How well do first-principles methods describe ZnI2 (P42/nmc)?

Lattice constant c: calculated: r2SCAN+D3(BJ) 12.56 Å | lab: 11.788 Å (HgI2 type (C13), tetragonal, 298 K)
Lattice constant a: calculated: r2SCAN+D3(BJ) 4.152 Å | lab: 4.338 Å (HgI2 type (C13), tetragonal, 298 K)